Computed values

Crystal	Symmetry	System	Theory	Remark	Substitutional energy [eV]
AlF3	Cmcm	Sn substituting for Al (site 1 of 2), 1 in 6	DFT-LDA	doubtful: it includes the strain energy of another functional's geometry	7.12